DFT results

DFT-PBEsol predicts that one adsorbed Zn atom on the bare (110) surface of InAs (remark: the same calculation in r2SCAN+rVV10 missed its lab check on barriers) has an adatom migration barrier for hopping in the most favourable direction of 0.407 eV and a hopping barrier in the direction with the second-lowest diffusion barrier of 0.680 eV.

transition-state theory on rev-vdW-DF2//r2SCAN+rVV10 gives the reaction SiCl4 → SiCl3* + Cl* (dissociative adsorption) on bare α-Al2O3(0001) (simulation cell of area 1.37 nm²) (remark: r2SCAN+rVV10 missed its lab check on barriers) a log10 of the pseudo-first-order rate constant (s⁻¹) for reaction of a free site with the gas at 1 Torr and 100 °C of 0.0, a log10 of the pseudo-first-order rate constant (s⁻¹) for reaction of a free site with the gas at 1 Torr and 200 °C of 0.2, a log10 of the pseudo-first-order rate constant (s⁻¹) for reaction of a free site with the gas at 1 Torr and 300 °C of 0.4, a log10 of the pseudo-first-order rate constant (s⁻¹) for reaction of a free site with the gas at 1 Torr and 400 °C of 0.6, a base-10 log of the elementary-step rate constant, in s⁻¹, from the adsorbed initial state at 100 °C of 3.6 and a base-10 log of the elementary-step rate constant, in s⁻¹, from the adsorbed initial state at 200 °C of 5.4.

r2SCAN on HSE06 geometries gives the (F_O + V_Mg) complex in MgO (magnesium monoxide) (charge +1, spin 1, about Cs symmetry, nucleus: F with 5 Mg at 2.08 to 2.20 Å, part of the defect, 4.32 Å from the atom with the most spin) (remark: HSE06, which gave the structure, may spread the hole too far; in a test radical the isotropic part was over 25% off the all-electron value) a Fermi contact hyperfine constant for ¹⁹F of -3.56 MHz and a ¹⁹F dipolar hyperfine coupling T (A∥ = A_iso + 2T) of 1.16 MHz.

TASK gives interstitial H near the interface of amorphous HfO2 on monolayer WS2 (6.0 Å into the amorphous HfO2 from interface 1, bonded to 1 O at charge +1, bonded to 2 Hf at charge -1) (remark: one site in one model; one charge is only metastable; not converged with the cell's size; its depth differs with its charge; the same calculation in HSE06 missed its lab check) an energy separation from the monolayer WS2 VBM up to the (+1/0) transition level of 4.71 eV and an energy separation from the monolayer WS2 VBM up to the (+1/-1) transition level of 2.71 eV.

r2SCAN+rVV10 gives a C atom (bonded to 3 H and S) of intact adsorbed MeSH on clean m-HfO2(-111) (0.76 nm⁻² coverage) (remark: at best metastable, as a reacted form is lower) a r(C-H) of 1.09 Å, a r(C-S) of 1.81 Å and a height above the topmost non-hydrogen atom of the adsorbate-free surface of 1.9 Å.

HSE06 ΔSCF predicts that an O atom (bonded to 2 Si at 1.61 Å with an angle of 140°; 3.6 Å from the defect's centre; 3.0 Å into the amorphous SiO2 from the interface) at a Si dangling bond (backed by three Si, a centre of the Pb family) with added SH (charge 0; 0.3 Å into the amorphous SiO2 from the interface) in a stack of model 3 of the SiO2/Si(001) interface (remark: atoms' shifts narrowly missed their lab check; one small model of the interface) has an O 1s core-level shift relative to the same atom in the defect-free structure of -0.18 eV.

rev-vdW-DF2 predicts that dissociation of adsorbed BHOC(CH3)(CHC(CH3)(O)) into acac* and BH* on Pt(111) (acac: acetylacetonate) (remark: this method missed its lab check) has a reaction barrier measured from the adsorbed reactant of 1.07 eV.

HSE06 on r2SCAN+rVV10 geometries gives polar orthorhombic (Pca21) HfO2 with Ho on 6.25% of the cation sites and compensating vacancies on 1.56% of the O sites (stress-free, one quasi-random Hf30Ho2O63 cell, uniform polarization reversal through the tetragonal structure) (remark: not checked against measurements; the tetragonal structure is distorted) a ferroelectric switching barrier of 61.7 meV per formula unit.

r2SCAN on HSE06 geometries predicts that the (C_O + Y_Zr) complex in monoclinic zirconium(IV) oxide (charge +2, spin 1/2, on the O site with 3 Zr at a mean 2.09 Å, about C1 symmetry, nucleus: O with 1 C at 1.37 Å, 1 Zr at 2.15 Å and 1 Y at 2.30 Å, 1.37 Å from the atom with the most spin) has a C_Q(¹⁷O) of -7.51 MHz and a Voronoi atomic spin population ρ of 0.116 electrons.

PBE0-D3(BJ) on r2SCAN+rVV10 geometries predicts that the reaction Zn-O + NH3 → Zn-NH2 + H-O of one molecule with one Zn-O bond in amorphous ZnSnO3 (at one 1.91 Å bond picked as typical, with the attacked Zn bonded to 4 O, and the leaving O to 2 Zn and 1 Sn at angles of 103° and 117° to the bond) (remark: barely checked against measurements; a learned potential made the glass; other bonds change too; probably about 0.2 eV too low, to judge by coupled cluster on molecules; the search is unsure in glasses with a metal; next to no barrier is left with zero-point energy) has an E_a (from the molecule's lowest state next to the bond) of 0.09 eV.

B2GP-PLYP-D3(BJ)//ωB97X-D3(BJ) gives the gas-phase dissociative electron attachment e⁻ + MgCp(CF3) → Mg(CF3)⁻ + Cp (remark: not checked against measurements) a thermodynamic threshold energy at 0 K of 2.15 eV.

DFT-HSE06 gives N_O near the a-Al2O3/a-InGaZn4O7 interface (at a depth of 1.0 Å in amorphous InGaZn4O7 from interface 1, with 1 Al, 2 Ga and 1 Zn nearest neighbors) (remark: one site in one model; includes a wider rearrangement of the stack; this method missed its lab check) a +2/-1 trap level above the valence band edge of amorphous InGaZn4O7 of 1.34 eV, a trap depth below the conduction band of amorphous InGaZn4O7, +2/-1 transition of 1.13 eV, a +2/-1 trap level above the valence band edge of amorphous Al2O3 of 1.16 eV and a trap depth below the conduction band of amorphous Al2O3, +2/-1 transition of 4.27 eV.

DFT-r2SCAN gives cobalt hopping between interstitial positions in GaP (gallium monophosphide) (path: the lowest for long-range travel, charge +1) (remark: a rival form or path lies close; not checked against measurements) a volume of migration, defined as +∂E_m/∂p of 5.0 Å^3, a biaxial strain sensitivity of the activation energy for migration, (001) plane, tension positive, signed minimum over orientations of -38 meV/%, a strain derivative of the migration barrier for biaxial strain in the (001) plane (tensile positive), maximum over orientations of -28 meV/%, a (∂E_m/∂ε)_min over orientations, uniaxial stress along [110], tension positive of -25 meV/% and a max. dE_m/dε over orientations (uniaxial stress ∥ [110], tensile ε > 0) of -11 meV/%.

rev-vdW-DF2 predicts that the reaction Ti(N(CH3)2)CpN* → Ti(N(CH3)2)(Cp)* + N* on N/Ti-terminated TiN(100) (remark: this method missed its lab check) has a reaction barrier measured from the adsorbed reactant of 2.71 eV.

DFT-PBEsol predicts that a perovskite-type BaTiO3/BaSnO3 superlattice with (111) interfaces (layers 2 and 2 cation planes thick, unstressed R-3m cell, pseudo-cubic axes ordered a ≤ b ≤ c, one domain at 0 K, strain held fixed) (remark: the same calculation in r2SCAN+rVV10 missed its lab check) has an ε_r (E ⊥ layers, between ±1 MV/cm) of 44.5, a polarization change ΔP_⊥ under 1 MV/cm applied normal to the layers of 3.85 μC cm⁻² and an energy-storage density W at E = 1 MV/cm (E ⊥ layers) of 1.91 J/cm³.

DFT-r2SCAN predicts that the (Si_Ga + H_i) complex in GaN (gallium mononitride) (net magnetization 1 μB (q = +1), 0 μB (q = 0)) (remark: one charge is never the lowest (negative U); the pair isn't bound at some charges) has a ΔQ in the one-dimensional configuration coordinate diagram (+1/0) of 1.84 amu^½ Å and a maximum atomic displacement between charge states +1 and 0 of 0.24 Å.

r2SCAN+rVV10 predicts that the polar Pca2₁ phase of ZrO2 with 12.5 cat.% Ti (ε_xx = ε_yy = 0% referred to the polar phase's (111) plane, this phase's own lowest-energy orientation, one SQS realization, Zr28Ti4O64) (remark: not checked against measurements) has a ΔE vs. polar Pca21 film of 0.0 meV per formula unit.

rev-vdW-DF2 on r2SCAN+rVV10 geometries gives one N2 molecule in amorphous-phase Na2Si2O5 (at the minimum-energy site of one simulation cell, centre 1.07 Å from the closest atom of the guest-free glass, closest contact N···Na = 2.51 Å) (remark: not checked against measurements; a learned potential made the glass; bonds of the glass change) a solution energy (relative to the free gas, negative if bound) of 0.41 eV.

HISS gives Ge on Ga's site with added H near the interface of SiO2 on the polar faces of GaN (Ga-face GaN(0001)/SiO2, interface no. 1, 3.2 Å on the GaN side) (remark: one site in one model; shallow levels aren't counted) a lowest-energy charge state with the Fermi level at the GaN valence band edge of 2 e and a thermodynamically stable charge state at E_F = E_CBM in GaN of 0.00 e.

DFT-HSE06 predicts that Li on Ga's site next to S on O's site in beta-Ga2O3 [C2/m] (in its lowest form at each charge) (remark: not checked against measurements) has a ΔV_rel (q = -2, E_F = E_V) of 10.7 Å^3, a relaxation volume for q = -2, E_F at the CBM of -4.1 Å^3, a dΔE_f/dε for (001) in-plane biaxial strain (positive in tension), q = -2, ε_F = 0 at the VBM of -117 meV/% and a strain derivative of the defect formation energy under uniaxial tension along [100], charge state -2, Fermi level at the VBM of -1 meV/%.

PBEsol on HSE06 geometries gives the (Y_La + H_i) complex in A-type lanthanum sesquioxide (charge 0, spin 1/2, about Cs symmetry, nucleus: O with 4 La at 2.36 to 2.44 Å and 1 H at 2.45 Å, 2.45 Å from the atom with the most spin, mean of 2 alike) (remark: this charge is never the stable one) an isotropic hyperfine interaction with the oxygen-17 nucleus of -7.81 MHz, a uniaxial hyperfine constant b of the oxygen-17 nucleus (A∥ = a + 2b) of -10.7 MHz, a C_Q(¹⁷O) of -0.52 MHz and a Voronoi atomic spin population ρ of 0.066 electrons.

PBEsol ΔSCF on r2SCAN+rVV10 geometries gives a C atom (in C4H11O3P; bonded to 2 H and 2 C; C-C 1.52 to 1.53 Å) of reacted BuPO3H2 (bonded to the surface, from which Cl came loose) on (2×1)-reconstructed Si(100) surface with each dimer atom capped by one Cl (0.42 nm⁻² coverage) (remark: not checked against measurements; other products may be lower) a core-level C 1s binding-energy shift (relative to C bonded to 2 H and 2 C in gaseous BuPO3H2, 1.52 and 1.52 Å from its heavy neighbours) of -0.43 eV.

DFT-PBEsol gives wurtzite AlN with 8.33% Zn and 8.33% Hf on the cation sublattice ((0001) thin film, -1% epitaxial strain, one Al40Zn4Hf4N48 SQS supercell, lowest unconstrained path found for ferroelectric switching of 48 f.u.) (remark: not checked against measurements) a ferroelectric switching barrier of 87.4 meV per formula unit.

RPBE gives diffusion of the interstitial B along the coincidence interface of tetragonal WSi2(110) with Ti-terminated TiN(111) (coincidence-site match of 4:9 surface cells, θ = 0.2°, TiN strain 1.2%, 0.4%) (remark: the same calculation in r2SCAN missed its lab check; an idealized interface) a segregation energy of the defect from the WSi2 lattice interior (negative = trapped at the boundary) of -2.12 eV.

ωB97X-D3(BJ) gives gaseous BMe2(dmae)⁺ (doublet, in loosely held pieces, cation of: (2-dimethylaminoethoxy)dimethylborane) a distance between the closest pair of boron and carbon atoms of 1.548 Å, an internuclear separation R(B–O) of 1.339 Å and an internuclear separation R(B–N) of 1.576 Å.

rev-vdW-DF2 predicts that the reaction Ir(CH2CHCH2)(CO)3* + H* → Ir(CO)3* + CH3CHCH2* on Si-terminated IrSi(011) (axes b < a < c) (remark: a lower path, on which other bonds change too, may exist; a much lower path may exist) has a transition-state C–H distance for the bond being formed of 1.48 Å, a magnitude of the imaginary vibrational wavenumber at the saddle point, slab kept rigid of 690 cm^-1, a q_Bader(ads) at the TS of -0.36 e and a ZPE correction to E_a,fwd of -0.11 eV.

r2SCAN+rVV10 predicts that the band of the Ru-C stretch of C bonded to O and Ru (one mode per cell) at the reacting site before the step W(CO)5* → W(CO)4* + CO* (earlier: W(CO)6 dissociates at its bond to CO) on adsorbate-free Ru(0001) (simulation cell of 1.0 nm²) has a mean length of the bonds involved in the stretch of 1.883 Å and a longitudinal interatomic force constant (Cartesian IFC) of the bond of 10.9 eV/Å².

HSE06 on r2SCAN geometries gives an In atom (bonded to 6 O; 3.82 Å from the defect) at an O vacancy (charge +2; the missing O was bonded to 3 In and 1 Ga; nearest metals In at 2.3 Å, Ga at 2.4 Å, In at 2.6 Å, In at 2.8 Å and In at 3.8 Å) in amorphous In-Ga oxide (In:Ga = 1:1) (remark: such values missed their lab check, which had only other elements; a learned potential made the glass) a ¹¹⁵In nuclear quadrupole coupling constant (C_Q) of -82 MHz.

PBEsol on rescaled r2SCAN geometries gives cleavage through a sheet of Ge on Si sites in the (111) plane of CoSi2 [Fm-3m] (fluorite-type structure, 2.05 Ge per nm² or 1 per 4 primitive cells of the plane, neutral cell, cut between atomic planes 1.53 Å apart, with Si outermost on both sides) (remark: not checked against measurements) a rigid ΔW_sep per Ge atom (doped minus pure crystal) of -0.72 eV, a peak cohesive stress in unrelaxed cleavage, approximated by the stress at r2SCAN's peak-stress opening of 27.0 GPa and a peak traction change Δσ_max/σ_max,0 relative to the pure crystal (estimated at the r²SCAN peak opening) of -7.3 %.

HSE06-D3(BJ)//r2SCAN+rVV10 gives the etch step (*Ge)(*GeH)Ge(OH)2 + H2O(g) → (*GeH)Ge(OH)3 + *GeH (H2O breaking the Ge-Ge back bond; once the site has reacted with 1 H2O) on Ge(110):H (1 H per top Ge) (in-plane cell area of 1.36 nm²) (remark: not checked against measurements) a binding energy of the reactant to the surface (negative if bound) of -0.45 eV and a product energy minus the sum of the isolated reactant energies of -0.26 eV.

DFT-r2SCAN predicts that an interstitial Ta atom in amorphous hydrogenated silicon nitride, a-SiN:H, containing 20 at.% H (charge state 0, averaged over the lowest-energy site in each cell) (remark: the glass is a bond-switching model) has a Bader charge of Ta of 2.13 e and a total magnetic moment of 1 μ_B.

r2SCAN-D4/SMD//B3LYP-D4 predicts that the aqueous-phase Si-H oxidation of SiH3-H by H2O2 with HCl (3 additional explicit water molecules, 1 M preassociated etchant, single-step oxidation) (remark: this method missed its lab check; the change with temperature is unreliable; another saddle is lower in this method) has a log10 of the Eyring rate constant per bond (s⁻¹) at 80 °C and 1 M preassociated etchant of -4.3.